PBEsol run on cubic palladium diselenide finished: formation enthalpy = -0.30 eV atom⁻¹